Q: What does HSE give for tetragonal zinc dibromide in #142?
A: The theoretical band gap is 4.52 eV.

Task: estimate the r²SCAN result for Mg3Pd2Sn3 in Cmcm.
Answer: theoretical band gap 0.00 eV

Task: estimate the HSE result for TiCoNiAl in F-43m.
Answer: theoretical band gap 0.00 eV

Task: estimate the r2SCAN+U result for triclinic Fe5Sb(PO4)6 in #1.
Answer: theoretical band gap 1.71 eV

Q: What does HSE give for orthorhombic calcium gallate in #40?
A: The theoretical band gap is 4.36 eV.

Q: What does HSE give for tetragonal Cr2PaSbO8 in #119?
A: The theoretical band gap is 1.53 eV.

Task: estimate the HSE result for orthorhombic Ce2AuP3 in #62.
Answer: theoretical band gap 0.00 eV

Task: estimate the r²SCAN result for MnCu5Au6 in P2/m.
Answer: theoretical band gap 0.00 eV

Q: What does HSE give for orthorhombic Hg2TlF in #59?
A: The theoretical band gap is 0.21 eV.

Q: What does HSE give for monoclinic Au8ZnAl2 in #12?
A: The theoretical band gap is 0.00 eV.

Task: estimate the r²SCAN result for tetragonal Sc4MgRh3 in #123.
Answer: theoretical band gap 0.00 eV

Task: estimate the HSE result for maricite-type AgMnVO4.
Answer: theoretical band gap 3.16 eV

Q: What does HSE give for monoclinic ordered Na1.5Li0.5PuS3 in #12?
A: The theoretical band gap is 1.57 eV.

Q: What does HSE give for double perovskite strontium copper tellurate?
A: The theoretical band gap is 3.53 eV.

Q: What does HSE give for tetragonal Cs3MoF7 in #127?
A: The theoretical band gap is 2.30 eV.

Task: estimate the r²SCAN result for trigonal CeGdPd2P2 in #164.
Answer: theoretical band gap 0.00 eV

Task: estimate the HSE result for K3AuI2 in Immm.
Answer: theoretical band gap 3.96 eV

Task: estimate the r2SCAN+rVV10 result for rhombohedral K3CrPu3S8 in #166.
Answer: theoretical band gap 0.00 eV

Q: What does HSE give for monoclinic KNd3Te8 in #14 (remark: 4f levels left out)?
A: The theoretical band gap is 0.89 eV.

Q: What does r2SCAN+rVV10 give for triclinic C17H13NO in #2?
A: The theoretical band gap is 2.31 eV.

Task: estimate the HSE result for tetragonal Na2PtH2 in #139.
Answer: theoretical band gap 0.00 eV

Task: estimate the HSE result for monoclinic barium americate in #15.
Answer: theoretical band gap 2.50 eV

Q: What does r2SCAN+rVV10 give for monoclinic Rb2CrVS4 in #15?
A: The theoretical band gap is 0.55 eV.

Task: estimate the r²SCAN result for monoclinic barium sulfite in #11.
Answer: theoretical band gap 4.84 eV